First-principles data

A Pb-for-Ti substitution in L12 TiRh$_{3}$ (substitution level 1/8) was studied in SevenNet-l3i5 (machine-learned potential), where its substitution energy equals 2.4 eV.
A Cd-for-Al substitution in Zr$_{6}$AlC$_{4}$ in P2$_{1}$/m (substitution level 1/4) was studied in DFT-HSE06, where its near-Fermi-level density of states (DOS, window half-width ≈ 0.4 eV) equals 0.289 states/eV per atom.
Within DFT-r2SCAN, a Pt-for-Ni substitution in Cu3Au-type Ni$_{3}$In (substitution level 1/24) is found to have a near-Fermi-level density of states (DOS, window half-width ≈ 0.4 eV) of 0.734 states/eV per atom, an electron spin polarization in an energy window around E$_{F}$ of -51.07 %, a net μ$_{spin}$ per cell of 7.165 μ_B and a maximum site-projected spin moment of 0.377 μ_B.
The (100) surface of K2CN2 in C2/m (8.1 Å film) was studied in DFT-r2SCAN, where its E$_{surf}$ equals 0.6 J m-2.
Au$_{2}$CuZrTe$_{4}$ in Fmm2 was studied in DFT-r2SCAN, where its near-Fermi-level density of states (DOS, window half-width ≈ 0.4 eV) equals 0.588 states/eV per atom.
MgPd$_{2}$Au$_{5}$ in Pbam was studied in HISS, where its near-Fermi-level density of states (DOS, window half-width ≈ 0.4 eV) equals 0.206 states/eV per atom.
Within DFT (LDA), an Au-for-Ag substitution (site 4 of 5) in Ag$_{5}$CuAl$_{4}$ in Pm (substitution level 1/20) is found to have a near-Fermi-level density of states (DOS, window half-width ≈ 0.4 eV) of 0.264 states/eV per atom.
A Zn-for-Si substitution in NaAlSi in P4/nmm (substitution level 1/8) was studied in DFT-r2SCAN, where its lattice constant a equals 4.112 Å, its cell parameter along the c axis equals 7.319 Å, its mean dopant-site bond length (CN = 4) equals 2.551 Å and its volumetric strain based on volume per atom equals 0.498 %.